Computed values

| formula | space group | system | functional | remark | theoretical widest gap near the Fermi level [eV] | theoretical gap between filled and empty levels [eV] | experiment |
|---|---|---|---|---|---|---|---|
| ordered In0.5Ga0.25Al0.25P | P3m1 | neutral Al-on-In antisite defect (site 1 of 2), 32-atom supercell | HSE06@PBE | - | 1.657 | 1.657 | undoped In0.5Ga0.25Al0.25P (alloy, F-43m): band gap 2.25 eV (disordered alloy, at direct-indirect crossover composition) |
| YbBO3 | R-3c | Al on the B site, site fraction 1/8 | hybrid DFT (HSE06) | 4f levels left out | 6.875 | 6.875 | - |